NaTlSnBr6 (P-31c) by r²SCAN+rVV10 shifted to the HSE06 gap → static refractive index n(0) 1.98, high-frequency dielectric constant 3.92, refractive index at 589 nm 2.14, optical birefringence (λ → ∞) 0.006, Δn at 589 nm 0.013, optical absorption edge at 1 μm⁻¹ (direct transitions only) 2.40 eV
C4H5GdN2O7S (P21/c) by r²SCAN+rVV10 shifted to the HSE06 gap → static refractive index n(0) 1.72, high-frequency dielectric constant 2.94, refractive index at 589 nm 1.74, optical birefringence (λ → ∞) 0.185, Δn at 589 nm 0.206, ν_d 38
Ag2BiAlSe4 (Pmn21) by r²SCAN shifted to the HSE06 gap+SOC → static refractive index n(0) 2.95, high-frequency dielectric constant 8.68, refractive index at 589 nm 3.32, optical birefringence (λ → ∞) 0.585, Δn at 589 nm 0.428, optical absorption edge at 1 μm⁻¹ (direct transitions only) 1.55 eV
PbHg2Cl6 (P-1) by r²SCAN+rVV10 shifted to the HSE06 gap → static refractive index n(0) 1.99, high-frequency dielectric constant 3.96, refractive index at 589 nm 2.05, optical birefringence (λ → ∞) 0.200, Δn at 589 nm 0.216, ν_d 22
C8H16CuIN2 (C2221) by r²SCAN+rVV10 shifted to the HSE06 gap → static refractive index n(0) 1.68, high-frequency dielectric constant 2.81, refractive index at 589 nm 1.70, optical birefringence (λ → ∞) 0.072, Δn at 589 nm 0.082, ν_d 40
Na2MnSe2S (C2/m) by r²SCAN shifted to the HSE06 gap → static refractive index n(0) 3.30, high-frequency dielectric constant 10.9, refractive index at 589 nm 2.96, optical birefringence (λ → ∞) 0.676, Δn at 589 nm 0.591, optical absorption edge at 1 μm⁻¹ (direct transitions only) 1.12 eV
C6HCl6N (Pbcm) by r²SCAN+rVV10 shifted to the HSE06 gap → static refractive index n(0) 1.83, high-frequency dielectric constant 3.37, refractive index at 589 nm 1.88, optical birefringence (λ → ∞) 0.328, Δn at 589 nm 0.373, ν_d 24
Ag5ClF4 (I4/m) by r²SCAN shifted to the HSE06 gap → static refractive index n(0) 1.98, high-frequency dielectric constant 3.93, refractive index at 589 nm 2.07, optical birefringence (λ → ∞) 0.005, Δn at 589 nm 0.003, optical absorption edge at 1 μm⁻¹ (direct transitions only) 2.90 eV
C12H12Br2CdN4O6 (Fdd2) by r²SCAN+rVV10 shifted to the HSE06 gap → static refractive index n(0) 1.87, high-frequency dielectric constant 3.51, refractive index at 589 nm 1.99, optical birefringence (λ → ∞) 0.341, Δn at 589 nm 0.465, ν_d 7.7
K3GdV2O8 (P21/m) by r²SCAN shifted to the HSE06 gap → static refractive index n(0) 1.86, high-frequency dielectric constant 3.47, refractive index at 589 nm 1.90, optical birefringence (λ → ∞) 0.020, Δn at 589 nm 0.021, ν_d 31
Cs2TlYBr6 (P21/c) by r²SCAN+rVV10 shifted to the HSE06 gap → static refractive index n(0) 1.82, high-frequency dielectric constant 3.32, refractive index at 589 nm 1.87, optical birefringence (λ → ∞) 0.018, Δn at 589 nm 0.020, ν_d 24
cubic spinel Zn2GeO4 (Fd-3m) by r²SCAN shifted to the HSE06 gap → static refractive index n(0) 1.93, high-frequency dielectric constant 3.73, refractive index at 589 nm 1.97, ν_d 36, optical absorption edge at 1 μm⁻¹ (direct transitions only) 4.18 eV, computed excess of the optical onset over the energy gap 0.71 eV; vs experimental value: Zn2GeO4 (R-3): refractive index 1.769 (at 589 nm, middle principal value)
K4Sm3BiS8 (R-3m) by r²SCAN+rVV10 shifted to the HSE06 gap → static refractive index n(0) 2.28, high-frequency dielectric constant 5.21, refractive index at 589 nm 2.41, optical birefringence (λ → ∞) 0.150, Δn at 589 nm 0.193, ν_d 13
Sr4Ti3MoO12 (C2/m) by r²SCAN+U shifted to the HSE06 gap → static refractive index n(0) 2.42, high-frequency dielectric constant 5.85, refractive index at 589 nm 3.72, optical birefringence (λ → ∞) 0.038, Δn at 589 nm 0.951, optical absorption edge at 1 μm⁻¹ (direct transitions only) 2.00 eV
Cs2Al2O(PO4)2 (P-1) by r²SCAN shifted to the HSE06 gap → static refractive index n(0) 1.55, high-frequency dielectric constant 2.41, refractive index at 589 nm 1.56, optical birefringence (λ → ∞) 0.015, Δn at 589 nm 0.016, ν_d 77
CdGaAlTe4 (I-4) by r²SCAN+rVV10 shifted to the HSE06 gap → static refractive index n(0) 2.81, high-frequency dielectric constant 7.91, refractive index at 589 nm 3.23, optical birefringence (λ → ∞) 0.011, Δn at 589 nm 0.007, optical absorption edge at 1 μm⁻¹ (direct transitions only) 2.18 eV
SrBi3O4I3 (I4mm) by r²SCAN+rVV10 shifted to the HSE06 gap → static refractive index n(0) 2.53, high-frequency dielectric constant 6.41, refractive index at 589 nm 2.78, optical birefringence (λ → ∞) 0.177, Δn at 589 nm 0.141, optical absorption edge at 1 μm⁻¹ (direct transitions only) 2.16 eV
RbPrSeS (R3m) by r²SCAN+rVV10 shifted to the HSE06 gap → static refractive index n(0) 2.22, high-frequency dielectric constant 4.92, refractive index at 589 nm 2.35, optical birefringence (λ → ∞) 0.116, Δn at 589 nm 0.158, ν_d 11
Fr2RaAm2O7 (I4/mmm) by r²SCAN shifted to the HSE06 gap → static refractive index n(0) 2.15, high-frequency dielectric constant 4.61, refractive index at 589 nm 2.25, optical birefringence (λ → ∞) 0.063, Δn at 589 nm 0.047, optical absorption edge at 1 μm⁻¹ (direct transitions only) 2.77 eV
CaBiO(PO4) (P-1) by r²SCAN shifted to the HSE06 gap+SOC → static refractive index n(0) 1.89, high-frequency dielectric constant 3.58, refractive index at 589 nm 1.93, optical birefringence (λ → ∞) 0.048, Δn at 589 nm 0.054, ν_d 30
Cs2PaBr5F (I4mm) by r²SCAN+rVV10 shifted to the HSE06 gap → static refractive index n(0) 1.70, high-frequency dielectric constant 2.88, refractive index at 589 nm 1.72, optical birefringence (λ → ∞) 0.023, Δn at 589 nm 0.025, ν_d 42
AlCr2VS6 (R3) by r²SCAN shifted to the HSE06 gap → static refractive index n(0) 3.04, high-frequency dielectric constant 9.24, refractive index at 589 nm 3.36, optical birefringence (λ → ∞) 0.096, Δn at 589 nm 0.358, optical absorption edge at 1 μm⁻¹ (direct transitions only) 1.77 eV
LiCo(PO4)F (P-1) by r²SCAN+U shifted to the HSE06 gap → static refractive index n(0) 1.88, high-frequency dielectric constant 3.52, refractive index at 589 nm 2.01, optical birefringence (λ → ∞) 0.283, Δn at 589 nm 0.438, ν_d 6.2
Zn4MnTe4Se (I-4) by r²SCAN+rVV10 shifted to the HSE06 gap → static refractive index n(0) 2.67, high-frequency dielectric constant 7.11, refractive index at 589 nm 2.93, optical birefringence (λ → ∞) 0.001, Δn at 589 nm 0.006, optical absorption edge at 1 μm⁻¹ (direct transitions only) 2.47 eV